BaSrZrTiO6 (Pmm2) / LDA+U / average electron effective mass 0.62 mₑ
LaY3Al4O12 (Im-3m) / PBE / average electron effective mass 0.48 mₑ
ordered BaHf0.5Zr0.5O3 (P4/mmm, no. 123) / mBJ (remark: doubtful) / average electron effective mass 0.63 mₑ
ordered In0.4Ga0.4Al0.2P0.2As0.8 (Cm, no. 8) / PBEsol / average electron effective mass 0.04 mₑ
Mo3S4SeTe (Cm, no. 8), 2D sheet, 1L nanosheet / r2SCAN+D3(BJ) / average electron effective mass 0.52 mₑ
ordered In0.75Ga0.25Sb0.25P0.75 (R3m, no. 160) / r2SCAN / average electron effective mass 0.05 mₑ
ordered HfS0.5Se1.5 (Pm, no. 6), 2D sheet, thickness of 3 layers / rev-vdW-DF2 / average electron effective mass 0.34 mₑ
ordered K0.5Na0.5Y2CuS4 (Amm2, no. 38) / PBEsol / average electron effective mass 0.74 mₑ
Janus SnSSe (P3m1, no. 156), 2D sheet, 1L nanosheet / PBE+D3 / average electron effective mass 0.35 mₑ
InGaSe2 (P63mc), sheet, 1 layer / PBE+D3(BJ) / average electron effective mass 0.16 mₑ
Sc3Al2InN6 (Cm, no. 8) / PBEsol / average electron effective mass 0.52 mₑ
LuInAl2O6 (R3, no. 146) / PBE / average electron effective mass 0.37 mₑ
SnGe2SeTe2 (P3m1, no. 156) / LAK / average electron effective mass 0.22 mₑ
ordered ScAl0.5In0.5Si2O7 (C2, no. 5) / PBE / average electron effective mass 0.87 mₑ
Li3NbTe3S (R3m) / PBE / average electron effective mass 1.30 mₑ
SiGeC2O8 (P1) / PBEsol / average electron effective mass 0.90 mₑ
half-Heusler HfPtGe (F-43m) / PBEsol / average electron effective mass 1.02 mₑ
ordered Sc1.5Al0.5BN3 (Cm, no. 8) / PBEsol / average electron effective mass 0.65 mₑ
monoclinic germanium phosphide, 2D sheet, thickness of 2 layers / r2SCAN+D3(BJ) / average electron effective mass 0.29 mₑ
Sb2Te3 (antimony telluride) (R-3m, no. 166), 2D sheet, thickness of 2 layers / r2SCAN+D3(BJ) / average electron effective mass 0.49 mₑ
CdZn5Te3Se3 (Cm) / LDA / average electron effective mass 0.08 mₑ
ordered Al0.5In1.5O3 (R3, no. 146) / RPBE / average electron effective mass 0.21 mₑ
MgHfZrO5 (Amm2, no. 38) / PBEsol / average electron effective mass 1.87 mₑ
ordered InAl0.5Ga0.5O3 (R3, no. 146) / PBEsol / average electron effective mass 0.22 mₑ
BiAsSb2S6 (Cm, no. 8) / GLLB-SC (remark: doubtful) / average electron effective mass 0.42 mₑ
ordered Cd0.5Mg0.5Cl2 (C2/m, no. 12), 2D sheet, thickness of 3 layers / PBEsol+D3(BJ) / average electron effective mass 0.41 mₑ
CdZnSnO4 (Imma, no. 74) / PBEsol+U (remark: doubtful: the gap is so narrow that the bands may be inverted) / average electron effective mass 0.15 mₑ
ordered ZnSe0.75Te0.25 (P1, no. 1) / LDA / average electron effective mass 0.09 mₑ
Y3In2Al2GaN8 (Cm) / PBEsol / average electron effective mass 0.49 mₑ
ordered In0.5Ga0.5S (R3m, no. 160), 2D sheet, 1L nanosheet / PBE+D3(BJ) / average electron effective mass 0.22 mₑ
AlInPO5 (P1, no. 1) / r2SCAN / average electron effective mass 1.10 mₑ
Ge2CO2 (I-4m2, no. 119) / r2SCAN+D3(BJ) / average electron effective mass 0.30 mₑ